Calculated properties

Within r²SCAN+rVV10//rev-vdW-DF2, CCHC* dissociation into CHC* and C* on Rh(111) with 4.0 preadsorbed C atoms per nm² (1.01 nm² of surface per periodic cell) (remark: the same calculation in rev-vdW-DF2 missed its lab check on clean surfaces' barriers; the layer rearranges into a higher form than its reference, and a lower one may exist; the slab's lower magnetic state isn't used) is found to have a barrier height from the adsorbed reactant to the transition state of 1.47 eV, a reverse reaction barrier with respect to separately adsorbed products of 0.99 eV and a ΔΔE_TS (covered − clean, each vs. gas phase) of 0.98 eV.